Simulation summary

1. monoclinic HfO2, H_i–Y_Hf pair, spin state with total moment 0 μB for defect charge 0 and 1 μB for defect charge -1: r2SCAN + one-dimensional multiphonon theory with HSE06 coupling (remark: one charge is never the lowest (negative U); one charge would lose its carrier to a band; from an extrapolated curve; such values missed their lab check badly, and real capture can be far faster) direct multiphonon capture cross-section at 300 K (electron capture at charge 0) 4.1e-18 cm²